We ran PET-MAD-S 1.6 (machine-learned potential) on Cu3AgSb4S8 (Pm, No. 6) and found that its shear modulus (Hill average) is 21.33 GPa, its Young's modulus (Hill average) is 54.52 GPa, its highest zone-centre vibration of the computed cell is 331.1 cm⁻¹, its energy of mixing from CuSbS2 and AgSbS2 in the Pnma structure is 4.175 meV/atom, its Poisson's ratio (Hill average) is 0.278 and its longitudinal speed of sound in a polycrystal is 3.727 km/s.
We ran PET-MAD-S 1.6 (machine-learned potential) on Ba2Sr8Mg (C2/m, No. 12) and found that its shear modulus (Hill average) is 5.41 GPa, its Young's modulus (Hill average) is 14.25 GPa, its Poisson's ratio (Hill average) is 0.318, its longitudinal speed of sound in a polycrystal is 2.689 km/s, its transverse speed of sound in a polycrystal is 1.389 km/s and its elastic Debye temperature is 122.6 K.
When CuAgZnSnS4 (I-4) is calculated with MACE-MPA-0 (machine-learned potential), the shear modulus (Hill average) is 19.87 GPa, the Young's modulus (Hill average) is 53.62 GPa, the energy of mixing from Cu2ZnSnS4 and Ag2ZnSnS4 in the I-42m structure is 5.132 meV/atom, the Poisson's ratio (Hill average) is 0.349, the longitudinal speed of sound in a polycrystal is 4.332 km/s and the transverse speed of sound in a polycrystal is 2.084 km/s.
When NaAg2InCl6 (R3, No. 146) is calculated with MACE-MPA-0 (machine-learned potential), the shear modulus (Hill average) is 6.05 GPa, the Young's modulus (Hill average) is 16.84 GPa, the elastic constant C11 is 38.57 GPa, the elastic constant C12 is 24.92 GPa, the elastic constant C13 is 18.89 GPa and the elastic constant C33 is 32.60 GPa.
We ran PET-MAD-S 1.6 (machine-learned potential) on TaNb2W8 (C2/m, No. 12) and found that its shear modulus (Hill average) is 99.68 GPa, its Young's modulus (Hill average) is 256.7 GPa, its Poisson's ratio (Hill average) is 0.288, its longitudinal speed of sound in a polycrystal is 4.458 km/s, its transverse speed of sound in a polycrystal is 2.433 km/s and its elastic Debye temperature is 317.5 K.
We ran EAM (force field) on Ti2TaCo3 (P4/mmm, No. 123) (remark: doubtful: it relaxed to a cell whose proportions differ from the given one's by over 8%) and found that its shear modulus (Hill average) is 44.64 GPa, its Young's modulus (Hill average) is 121.4 GPa, its elastic constant C11 is 194.9 GPa, its elastic constant C12 is 88.45 GPa, its elastic constant C13 is 148.1 GPa and its elastic constant C33 is 180.8 GPa.
We ran SevenNet-l3i5 (machine-learned potential) on Ti6Sn2O (Fm-3m, No. 225) (remark: doubtful: the cell is unstable against strain in DFT) and found that its shear modulus (Hill average) is 38.50 GPa, its Young's modulus (Hill average) is 104.8 GPa, its elastic constant C11 is 162.3 GPa, its elastic constant C12 is 106.3 GPa, its elastic constant C44 is 47.70 GPa and its Poisson's ratio (Hill average) is 0.360.
When CaHgBr2 (R-3m, No. 166) is calculated with PET-OMat-S (machine-learned potential) (remark: doubtful: it relaxed to a cell whose proportions differ from the given one's by over 8%), the shear modulus (Hill average) is 2.77 GPa, the Young's modulus (Hill average) is 6.98 GPa, the elastic constant C11 is 20.39 GPa, the elastic constant C12 is 4.68 GPa, the elastic constant C13 is 1.16 GPa and the elastic constant C33 is 3.55 GPa.
When MgAgPdZn (Pmmm, No. 47) is calculated with PET-OMat-S (machine-learned potential), the shear modulus (Hill average) is 29.61 GPa, the Young's modulus (Hill average) is 80.26 GPa, the Poisson's ratio (Hill average) is 0.355, the longitudinal speed of sound in a polycrystal is 4.105 km/s, the transverse speed of sound in a polycrystal is 1.945 km/s and the elastic Debye temperature is 257.9 K.
When Ta2Nb9 (C2/m, No. 12) is calculated with PET-OMat-S (machine-learned potential), the shear modulus (Hill average) is 15.28 GPa, the Young's modulus (Hill average) is 44.53 GPa, the Poisson's ratio (Hill average) is 0.457, the longitudinal speed of sound in a polycrystal is 4.401 km/s, the transverse speed of sound in a polycrystal is 1.244 km/s and the elastic Debye temperature is 160.2 K.
We ran MACE-MPA-0 (machine-learned potential) on Pb3SrO4 (Cmmm, No. 65) and found that its shear modulus (Hill average) is 37.31 GPa, its Young's modulus (Hill average) is 98.20 GPa, its highest zone-centre vibration of the computed cell is 373.2 cm⁻¹, its Poisson's ratio (Hill average) is 0.316, its longitudinal speed of sound in a polycrystal is 3.971 km/s and its transverse speed of sound in a polycrystal is 2.060 km/s.
When Y8C4Bi (C2/m, No. 12) is calculated with PET-OMat-S (machine-learned potential), the shear modulus (Hill average) is 32.30 GPa, the Young's modulus (Hill average) is 84.37 GPa, the Poisson's ratio (Hill average) is 0.306, the longitudinal speed of sound in a polycrystal is 4.553 km/s, the transverse speed of sound in a polycrystal is 2.407 km/s and the elastic Debye temperature is 285.1 K.